low-cristobalite SiO$_{2}$ (101) facet terminated by single silanols at 4.9/nm², N atom (in H4NSi; bonded to 2 H and Si; accepting an H bond from O) of the adsorbed product of the step O-SiH2(NEt2)* + NH3 → O-SiH2(NH2)* + HNEt2 (earlier: SiH2(NEt2)2 binds at O-H and loses NEt2 as HNEt2), coverage 0.61 per nm²
functional: r2SCAN+rVV10
remark: the product may have lower forms
shortest N-H bond distance: 1.01 Å
maximum N–H bond length: 1.02 Å
r(N-Si): 1.74 Å
accepted H-bond length (H···acceptor, O donor): 1.78 Å
height relative to the topmost heavy atom of the surface before adsorption: 1.3 Å

Si(100)-(2×1), with one NH2 and one H on each dimer, and every NH2 on the same side of the row, surface N atom (bonded to 2 H and Si, and to Al of the adsorbate; donating an H bond to N; 0.1 Å below the adsorbate-free surface's top heavy atom) beside intact adsorbed AlCl3, coverage 0.85 per nm²
functional: r2SCAN+rVV10
shortest N-H bond distance: 1.02 Å
maximum N–H bond length: 1.04 Å
r(N-Si): 1.86 Å
substrate–adsorbate bond distance d(N–Al): 1.95 Å
H···A contact length of the donated hydrogen bond (A = N): 2.17 Å

Si$_{3}$N$_{4}$(0001) (β phase, NH$_{2}$: 6.0 nm⁻², NH: 6.0 nm⁻²), surface N atom (bonded to 2 H and Si, and to Hf of the adsorbate; donating an H bond to N; 0.1 Å below the adsorbate-free surface's top heavy atom; one of 3 alike) beside the adsorbed product of the step Hf-N-H* + TaCl5 → Hf-N-TaCl4* + HCl (earlier: HfCl4 binds at N-H and loses Cl as HCl, then NH3 replaces the grafted group's Cl with NH2, releasing HCl (three times)), coverage 0.67 per nm²
functional: r2SCAN+rVV10
remark: the product may have lower forms
shortest N-H bond distance: 1.02 Å
maximum N–H bond length: 1.03 Å
r(N-Si): 1.78 Å
substrate–adsorbate bond distance d(N–Hf): 2.26 Å
H···A contact length of the donated hydrogen bond (A = N): 1.96 Å

aminated monoclinic HfO$_{2}$(001) slab with 3.8 NH$_{2}$ and 3.8 OH per nm², both in bridge sites, surface N atom (bonded to 3 H and Hf; donating 2 H bonds to O; 0.9 Å above the adsorbate-free surface's top heavy atom) beside reacted acetic acid (split into C2H3O2 (on Hf) and H (on N)), coverage 0.95 per nm²
functional: r2SCAN+rVV10
remark: the surface is metastable, as it has a lower form; other products may be lower
shortest N-H bond distance: 1.01 Å
maximum N–H bond length: 1.03 Å
r(N-Hf): 2.37 Å
r(H···O) of the shortest donated H-bond: 1.83 Å

NH$_{2}$-terminated AlN(0001) with NH$_{3}$ replacing NH$_{2}$ on one in four of the top Al atoms, surface N atom (bonded to 3 H and Al; donating 2 H bonds to N, donating an H bond to O; 0.1 Å below the adsorbate-free surface's top heavy atom) beside reacted hexafluoroacetylacetone (enol) (split into C5HF6O2 (with no bond to the surface) and H (on N)), coverage 1.00 per nm²
functional: r2SCAN+rVV10
remark: the slab has an unscreened polarization field; other products may be lower
shortest N-H bond distance: 1.02 Å
maximum N–H bond length: 1.05 Å
r(N-Al): 1.92 Å
r(H···N) of the shortest donated H-bond: 1.81 Å
H···A contact length of the donated hydrogen bond (A = O): 1.74 Å